Simulation summary

α-quartz SiO₂(0001) with 9.7 F per nm², after replacing 0.7 O per nm² by 2 F each, cell area 1.44 nm² | r2SCAN+rVV10 (remark: from a provisional projection) | mean F-Si ICOHP for added fluorine bonded to 1 Si: -9.21 eV | mean F-Si bond order (ICOBI) for added F bonded to 1 Si: 0.68